{"formula": "TaZr2ScO8", "sg": "I-42m, No. 121", "xc": "HSE06", "computed band-gap energy [eV]": 5.56}
{"formula": "Na2CdO2", "sg": "C2/c", "xc": "HSE06", "computed band-gap energy [eV]": 2.35}
{"formula": "Zn2CuCsSe3", "sg": "P42/mmc, No. 131", "xc": "HSE06", "computed band-gap energy [eV]": 1.25}
{"formula": "CuNaTe", "sg": "Pnma, No. 62", "xc": "HSEsol", "computed band-gap energy [eV]": 1.60}
{"formula": "Pt2PdCo2", "sg": "I4mm, No. 107", "xc": "r²SCAN", "computed band-gap energy [eV]": 0.00}
{"formula": "Ba4O3I2", "sg": "Ibam, No. 72", "xc": "HSE06", "computed band-gap energy [eV]": 4.09}
{"formula": "SnThBa2O6", "sg": "R-3, No. 148", "xc": "HSEsol", "computed band-gap energy [eV]": 5.77}
{"formula": "CoW4Si", "sg": "I422, No. 97", "xc": "r²SCAN", "computed band-gap energy [eV]": 0.00}
{"formula": "CaRbAs", "sg": "F-43m, No. 216", "xc": "HSE06", "computed band-gap energy [eV]": 2.42}
{"formula": "Al2Si5O13", "sg": "C2, No. 5", "xc": "HSE06", "computed band-gap energy [eV]": 6.15}
{"formula": "ThGeO4", "sg": "I41/amd", "case": "no spin", "xc": "PBE", "computed band-gap energy [eV]": 3.88}
{"formula": "PbHf(BO3)2", "sg": "R-3", "xc": "r²SCAN", "computed band-gap energy [eV]": 4.72}
{"formula": "CuBr", "sg": "P63/mmc", "experiment": "CuBr (phase not stated): band gap = 3.07 eV (low temperature, exciton energy plus binding energy, exciton spectroscopy)", "xc": "HSE06+D3", "computed band-gap energy [eV]": 2.28}
{"formula": "Ti2HfO6", "sg": "P-31m, No. 162", "xc": "DD-r²SCANH with spin-orbit coupling", "computed band-gap energy [eV]": 4.68}
{"formula": "Hg2K", "sg": "Imma, No. 74", "experiment": "band gap = 0 eV (a metal, no gap)", "xc": "r²SCAN", "computed band-gap energy [eV]": 0.00}
{"formula": "VTiO3", "sg": "R-3, No. 148", "xc": "r²SCAN", "computed band-gap energy [eV]": 0.62}
{"formula": "Au2Ac", "sg": "I41/amd, No. 141", "xc": "PBEsol", "computed band-gap energy [eV]": 0.00}
{"formula": "Na2CuTe2", "sg": "Cmce", "xc": "HSE06", "computed band-gap energy [eV]": 1.39}
{"formula": "AlSiCN", "sg": "P3m1", "xc": "HSE06", "computed band-gap energy [eV]": 4.42}
{"formula": "Cs3PS3", "sg": "R3m, No. 160", "xc": "HSE06", "computed band-gap energy [eV]": 3.36}
{"formula": "Mn5O8", "sg": "C2/m, No. 12", "xc": "HSE06", "computed band-gap energy [eV]": 2.65}
{"formula": "Al4P2Se3", "sg": "Cc, No. 9", "xc": "HSE06", "computed band-gap energy [eV]": 2.47}
{"formula": "MoVO5", "sg": "P4/n, No. 85", "experiment": "optical gap = 0.9 eV (direct allowed extrapolation, lower of two edges, photoacoustic spectroscopy)", "xc": "r²SCAN+rVV10", "computed band-gap energy [eV]": 1.23}
{"formula": "AuAgF4", "sg": "I4/mcm, No. 140", "xc": "HSE06", "computed band-gap energy [eV]": 2.45}
{"formula": "VMnO4", "sg": "Cmmm, No. 65", "xc": "r²SCAN", "computed band-gap energy [eV]": 0.00}
{"formula": "Hf3Se2S4", "sg": "P3m1, No. 156", "xc": "HSE06", "computed band-gap energy [eV]": 1.38}
{"formula": "TaScSr2O6", "sg": "I4/m, No. 87", "xc": "HSE06", "computed band-gap energy [eV]": 5.05}
{"formula": "ZnBe2MoN4", "sg": "Pc", "xc": "r²SCAN+rVV10", "computed band-gap energy [eV]": 2.37}
{"formula": "CaMg4ZnP4", "sg": "Pm", "xc": "r²SCAN+rVV10", "computed band-gap energy [eV]": 1.65}
{"formula": "TlSb2O6", "sg": "P-31m, No. 162", "xc": "r²SCAN", "computed band-gap energy [eV]": 1.00}
{"formula": "Ag2BaS2", "sg": "P-3m1, No. 164", "xc": "HSEsol", "computed band-gap energy [eV]": 1.90}
{"formula": "BeZn2MgTe4", "sg": "P-42m, No. 111", "xc": "HSEsol", "computed band-gap energy [eV]": 2.59}